DFT results

With HSE06, we obtain for Sr3Al2O6 [P1, No. 1] a formation energy of -2.9 eV atom⁻¹. Experimentally, Sr3Al2O6 (Pa-3) has a formation enthalpy of -3544.7 kJ/mol (298 K).
Calculations on the (100) surface plane of Hg4BeS5 [I-4, No. 82] with r2SCAN yield an E_surf of 0.3 J m-2.
With phonons alone in r2SCAN, at 300 K, we obtain for LaNi2Si2 [I4/mmm, No. 139] an electron MFP at 300 K (r²SCAN, incl. SOC correction if any) of 5.3 nm and a ρph(300 K) of 26.47 μΩ cm.
Calculations on YSc3O6 [Ia-3, No. 206] with HSE06 yield a calculated minimum direct energy gap of 5.48 eV and a calculated SOC-corrected band gap of 5.42 eV.
Calculations on Sc6MgIr5 [Immm, No. 71] with r2SCAN yield a bulk elastic modulus of 151 GPa.
Calculations on Ca2ZnTe2S [Cmc21] with HSE06 yield a calculated energy band gap of 2.7 eV.
With r2SCAN+rVV10, we obtain for Pd5Pt2 [C2/m] a bulk elastic modulus of 213 GPa.
With r2SCAN+rVV10, we obtain for SrB2O4 [Pbcn, No. 60] a bulk elastic modulus of 79 GPa.
Calculations on LaNiSi2 [Cmcm, No. 63] with PBEsol yield a pressure coefficient dν/dP of the highest optical mode at Γ of 5.71 cm⁻¹ per GPa, a −∂ln ω/∂ln V of the highest-frequency phonon at Γ of 1.81, a pressure coefficient of the highest-frequency Raman mode of 5.71 cm⁻¹ per GPa, a minimum Grüneisen parameter of zone-center modes above 50 cm⁻¹ of 0.93, a B (hydrostatic compression) of 120 GPa and a maximum phonon frequency ω_max at the Gamma point (no NAC) of 378 cm^-1.
Calculations on the (010) surface plane of TaCuAl [Amm2, No. 38] with r2SCAN yield a work function Φ of 4.5 eV.
Calculations on Ca2HoBiMn4O12 [Pm, No. 6] with PBEsol+DMFT at 600 K yield a relative change in resistivity for a tenfold reduction in the assumed scattering rate of 8 %, a κel (DMFT, PM phase, T = 600 K) of 2.3 W/mK and a S²σ (paramagnetic, DMFT, T = 600 K) of 0.5 μW/(cm K²).
Calculations on CuZn2AlTe4 [I-42m, No. 121] with r2SCAN yield an EPC constant λ at a p-type doping level of 0.1 holes/atom (r2SCAN) of 0.25, a r2SCAN ωln for hole doping of 0.1 per atom of 9.3 meV, a superconducting Tc from an anisotropic r2SCAN calculation at a hole concentration of 0.1 per atom of 0.0 K and a r2SCAN Tc for p-type doping of 0.1 holes per atom of 0.0 K.